With r²SCAN, we obtain for the recoil ejection of Cl from the surface of Si0.5Ge0.5(100) (2×1), H-capped on every dimer atom, with 4.9 nm⁻² of the H exchanged for Cl (chlorine at the very top of the slab, attached through 1 Cl–Ge bond, recoiling perpendicularly outward, 0 K, 1.22 nm² cell) an interatomic distance in the Cl–Ge bond to the surface before momentum transfer of 2.17 Å and a net atomic charge from Bader analysis of the Cl atom about to be kicked of -0.52 e.